Cu(111) on CdF2(111) (fluorite structure)
functional: r2SCAN+rVV10
remark: this method failed a lab check: a work of adhesion's change between two substrates
work of separation (WoS): 0.800 J/m²
effective work of adhesion min(W_sep, 2γ_metal): 0.803 J/m²
wetting angle θ: 125 deg

film of cubic Ir (100) on rock-salt NiO (100)
functional: r2SCAN+rVV10
remark: this method failed a lab check: work of separation
work of interfacial separation: 1.98 J/m²

film of monoclinic As2Te3 (100) on rhombohedral ZnPdF6 (0001)
functional: r2SCAN+rVV10
work of interfacial separation: 0.930 J/m²
shortest nearest-neighbor distance across the interface: 1.93 Å
interface dipole Δ: -3.94 eV

film of L12 NbIr3 (110) on cubic TiIr3 (110), coincidence cell 3
functional: r2SCAN+rVV10
work of interfacial separation: 7.55 J/m²
shortest nearest-neighbor distance across the interface: 2.70 Å
contact potential difference (CPD): -0.835 eV

film of cubic KCl (100) on scheelite-type HfGeO4 (001)
functional: r2SCAN+rVV10
work of interfacial separation: 0.281 J/m²
shortest nearest-neighbor distance across the interface: 2.75 Å
interface dipole Δ: -1.01 eV

R-3m PdCoO2(01-12) on F-43m AlAs(110)
functional: r2SCAN+rVV10
remark: this method failed a lab check: work of separation
work of interfacial separation: 1.25 J/m²

film of fcc Pt (100) on hexagonal Mn5Ge3 (10-10), coincidence cell 2
functional: r2SCAN+rVV10
work of interfacial separation: 4.27 J/m²
shortest nearest-neighbor distance across the interface: 2.36 Å
contact potential difference (CPD): 0.991 eV

film of hexagonal AlB2 (0001) on spinel ZnRh2O4 (111)
functional: r2SCAN+rVV10
remark: this method failed a lab check: work of separation
work of interfacial separation: 3.53 J/m²

film of tetragonal Nb5Si3 (110) on orthorhombic Cu2GeTe3 (010)
functional: r2SCAN+rVV10
work of interfacial separation: 2.56 J/m²
shortest nearest-neighbor distance across the interface: 2.29 Å
contact potential difference (CPD): -0.635 eV

I4/mcm CoSn2(100) on Im-3m Mo(100), fit 4
functional: r2SCAN+rVV10
work of interfacial separation: 2.96 J/m²
shortest nearest-neighbor distance across the interface: 2.65 Å
contact potential difference (CPD): 0.396 eV

film of hexagonal BN (0001) on rhombohedral AlF3 (0001), coincidence cell 2
functional: r2SCAN+rVV10
work of interfacial separation: 0.238 J/m²
shortest nearest-neighbor distance across the interface: 2.78 Å
interface dipole Δ: -0.0292 eV

film of orthorhombic BaTiO3 (100) on tetragonal AlInP2 (001) [zincblende (100)], coincidence cell 3
functional: r2SCAN+rVV10
work of interfacial separation: 1.24 J/m²
shortest nearest-neighbor distance across the interface: 2.11 Å
interface dipole Δ: 0.287 eV

film of orthorhombic NiSi (001) on tetragonal YSi2 (103)
functional: r2SCAN+rVV10
work of interfacial separation: 2.23 J/m²
shortest nearest-neighbor distance across the interface: 2.25 Å
contact potential difference (CPD): 0.410 eV

Pnma Ni2Si(100) on Fm-3m CsH(100)
functional: r2SCAN+rVV10
remark: this method failed a lab check: work of separation
work of interfacial separation: 1.15 J/m²

Sn(100) on TiO2-ended SrTiO3(001) (cubic perovskite structure)
functional: r2SCAN+rVV10
remark: this method failed a lab check: a work of adhesion's change between two substrates
work of separation (WoS): 0.610 J/m²
effective work of adhesion min(W_sep, 2γ_metal): 0.614 J/m²
wetting angle θ: 88.0 deg

I-42m Cu2ZnSiTe4(001) on F-43m AlP(100)
functional: r2SCAN+rVV10
work of interfacial separation: 0.658 J/m²
shortest nearest-neighbor distance across the interface: 2.24 Å
interface dipole Δ: -0.398 eV

P-3m1 Nd2O2Se(0001) on Pm-3m BaSnO3(100)
functional: r2SCAN+rVV10
work of interfacial separation: 1.56 J/m²
shortest nearest-neighbor distance across the interface: 2.00 Å
interface dipole Δ: 0.129 eV

film of tetragonal V8N (100) on fcc Au (111), coincidence cell 4
functional: r2SCAN+rVV10
work of interfacial separation: 4.27 J/m²
shortest nearest-neighbor distance across the interface: 2.63 Å
contact potential difference (CPD): -0.355 eV

F-43m CdSe(110) on I4/mmm CsAuCl3(112)
functional: r2SCAN+rVV10
work of interfacial separation: 0.368 J/m²
shortest nearest-neighbor distance across the interface: 2.74 Å
interface dipole Δ: 0.237 eV

film of fcc Cu (100) on cubic Si (100), coincidence cell 3
functional: r2SCAN+rVV10
remark: this method failed a lab check: work of separation
work of interfacial separation: 2.57 J/m²

film of rhombohedral Fe2O3 (01-12) on cubic HfO2 (110)
functional: r2SCAN+rVV10
work of interfacial separation: 1.94 J/m²
shortest nearest-neighbor distance across the interface: 1.89 Å
interface dipole Δ: 0.883 eV

Fd-3m YIr2(110) on Pm-3m TiRu(110)
functional: r2SCAN+rVV10
work of interfacial separation: 4.69 J/m²
shortest nearest-neighbor distance across the interface: 2.31 Å
contact potential difference (CPD): -0.0814 eV

film of orthorhombic ScGe (010) on tetragonal Cu2WS4 (001)
functional: r2SCAN+rVV10
remark: this method failed a lab check: work of separation
work of interfacial separation: 1.16 J/m²

I4/mmm SrO2(001) on P42/mnm GeO2(100)
functional: r2SCAN+rVV10
work of interfacial separation: 0.315 J/m²
shortest nearest-neighbor distance across the interface: 2.53 Å
interface dipole Δ: -0.658 eV

P63/mmc MnAs(10-11) on Fm-3m Cu(110), fit 3
functional: r2SCAN+rVV10
work of interfacial separation: 2.23 J/m²
shortest nearest-neighbor distance across the interface: 2.36 Å
contact potential difference (CPD): -1.08 eV

film of orthorhombic Fe3Al2Si4 (010) on tetragonal InGaSb2 (112) [zincblende (110)]
functional: r2SCAN+rVV10
remark: this method failed a lab check: work of separation
work of interfacial separation: 1.67 J/m²

Fm-3m RbCl(100) on Fd-3m Si(100), fit 4
functional: r2SCAN+rVV10
work of interfacial separation: 0.302 J/m²
shortest nearest-neighbor distance across the interface: 2.23 Å
interface dipole Δ: -2.38 eV

film of fcc Th (110) on fcc Cu (110), coincidence cell 4
functional: r2SCAN+rVV10
work of interfacial separation: 3.13 J/m²
shortest nearest-neighbor distance across the interface: 2.70 Å
contact potential difference (CPD): -1.36 eV

film of tetragonal Rb2HgO2 (001) on cubic SrTiO3 (100), coincidence cell 4
functional: r2SCAN+rVV10
work of interfacial separation: 0.335 J/m²
shortest nearest-neighbor distance across the interface: 3.07 Å
interface dipole Δ: -1.50 eV

film of tetragonal CuAl2 (110) on orthorhombic Cu2GeTe3 (010)
functional: r2SCAN+rVV10
work of interfacial separation: 1.04 J/m²
shortest nearest-neighbor distance across the interface: 2.42 Å
contact potential difference (CPD): -0.119 eV

Pm-3m HoHg(110) on F-43m SiC(110)
functional: r2SCAN+rVV10
remark: this method failed a lab check: work of separation
work of interfacial separation: 2.85 J/m²

Fm-3m Pd(111) on Fd-3m HfW2(111)
functional: r2SCAN+rVV10
work of interfacial separation: 5.56 J/m²
shortest nearest-neighbor distance across the interface: 2.66 Å
contact potential difference (CPD): 0.279 eV